Calculated properties

At the r2SCAN meta-GGA level, Sc$_2$RuGaC (space group P4/mmm, #123) shows an elastic modulus c$_{11}$ of 259 GPa, an elastic modulus c$_{12}$ of 32.6 GPa, an elastic modulus c$_{13}$ of 76.9 GPa, an elastic modulus c$_{33}$ of 420 GPa, an elastic modulus c$_{44}$ of 61.5 GPa and an elastic modulus c$_{66}$ of 43.9 GPa.
At the r2SCAN meta-GGA level, Mg2Ni2Al (space group Immm) shows an elastic modulus c$_{44}$ of 31.6 GPa, an elastic modulus c$_{55}$ of 48.6 GPa and an elastic modulus c$_{66}$ of 57.0 GPa.
According to r2SCAN meta-GGA, BaCl$_2$·H$_2$O (space group Pnma, #62) has an elastic modulus c$_{11}$ of 47.9 GPa, an elastic modulus c$_{12}$ of 24.2 GPa, an elastic modulus c$_{13}$ of 21.7 GPa, an elastic modulus c$_{22}$ of 51.1 GPa, an elastic modulus c$_{23}$ of 20.7 GPa and an elastic modulus c$_{33}$ of 43.6 GPa.
At the r2SCAN meta-GGA level, La5CrPb3 (space group P-62m) shows an elastic modulus c$_{11}$ of 72.3 GPa, an elastic modulus c$_{12}$ of 55.2 GPa, an elastic modulus c$_{13}$ of 28.8 GPa, an elastic modulus c$_{33}$ of 65.6 GPa and an elastic modulus c$_{44}$ of 20.3 GPa.
At the r2SCAN+rVV10 level, tachyhydrite (CaMg$_2$Cl$_6$·12H$_2$O) shows an elastic modulus c$_{15}$ of -2.3 GPa.
According to r2SCAN+U, Rb$_2$VO(P$_2$O$_7$) (space group P2$_1$2$_1$2$_1$, #19) has an elastic modulus c$_{11}$ of 81.6 GPa, an elastic modulus c$_{12}$ of 21.0 GPa, an elastic modulus c$_{13}$ of 18.4 GPa, an elastic modulus c$_{22}$ of 62.0 GPa, an elastic modulus c$_{23}$ of 27.7 GPa and an elastic modulus c$_{33}$ of 38.9 GPa.
At the r2SCAN meta-GGA level, Zr5TiZn6 (space group Cmmm) shows an elastic modulus c$_{11}$ of 202 GPa, an elastic modulus c$_{12}$ of 40.7 GPa, an elastic modulus c$_{13}$ of 95.0 GPa, an elastic modulus c$_{22}$ of 201 GPa, an elastic modulus c$_{23}$ of 94.9 GPa and an elastic modulus c$_{33}$ of 147 GPa.
At the r2SCAN meta-GGA level, Nb2Ru3Sn2 (space group R3m) shows an elastic modulus c$_{11}$ of 333 GPa, an elastic modulus c$_{12}$ of 150 GPa, an elastic modulus c$_{13}$ of 136 GPa, an elastic modulus c$_{33}$ of 327 GPa, an elastic modulus c$_{44}$ of 87.2 GPa and an elastic modulus c$_{14}$ of 1.5 GPa.
According to r2SCAN meta-GGA, Ti4NbN5 (space group C2/m) has an elastic modulus c$_{11}$ of 520 GPa, an elastic modulus c$_{12}$ of 206 GPa, an elastic modulus c$_{13}$ of 181 GPa, an elastic modulus c$_{22}$ of 541 GPa, an elastic modulus c$_{23}$ of 152 GPa and an elastic modulus c$_{33}$ of 573 GPa.
At the r2SCAN meta-GGA level, SrCa2ZnF8 (space group P2/m) (remark: elastically unstable) shows an elastic modulus c$_{11}$ of 110 GPa, an elastic modulus c$_{12}$ of 69.0 GPa, an elastic modulus c$_{13}$ of 54.3 GPa, an elastic modulus c$_{22}$ of 132 GPa, an elastic modulus c$_{23}$ of 50.1 GPa and an elastic modulus c$_{33}$ of 167 GPa.
At the r2SCAN+rVV10 level, CuAu$_2$F$_8$ (space group P$\bar{1}$, #2) shows an elastic modulus c$_{45}$ of 2.3 GPa, an elastic modulus c$_{46}$ of 4.4 GPa and an elastic modulus c$_{56}$ of 7.8 GPa.
According to r2SCAN meta-GGA, NaBa$_2$Cu$_3$O$_6$ (space group Fmmm, #69) has an elastic modulus c$_{44}$ of 31.3 GPa, an elastic modulus c$_{55}$ of 26.8 GPa and an elastic modulus c$_{66}$ of 29.2 GPa.